Calculated properties

compound; symmetry; functional; result
MgPt4Zn8; I4/mmm; r²SCAN; "occupation n_5d per Pt atom 9.3; Pt 5d-band center vs. E_F (occupied states) -3.86 eV; occupation n_3d per Zn atom 10; Zn 3d-band center vs. E_F (occupied states) -7.68 eV"
LaMgPdAg; R3m; r²SCAN; density of states at the Fermi level 0.54 per eV per atom
La4AuO7; C2/m; r²SCAN; "luminous transmittance of a 10 nm thick film 94 %; width of the energy range where the principal components of Re ε differ in sign 1.36 eV; mean interband ε″ (800–2500 nm) 0.00"
AgGe2BO6; C2/c; r²SCAN; energy separation ΔE to the next valence band 0.00 eV
CrPaAsO6; P-31c; r2SCAN+U; "Cr spin moment magnitude (with SOC) 2.29 Bohr magnetons; net spin moment with SOC 2.15 μB per formula unit"
SrLa2Te4; I-42d; r2SCAN+rVV10; "average QTAIM charge of Sr 1.46 e; average QTAIM charge of La 1.72 e; average QTAIM charge of Te -1.23 e"
ZrCo2Ga5; I4/mmm; r²SCAN; "reflectivity at 450 nm 47 %; reflectivity at 550 nm 50 %; reflectivity at 633 nm 49 %; reflectivity at 650 nm 50 %"
K2TlPaSe4; P2/m; HSE; theoretical band gap 1.58 eV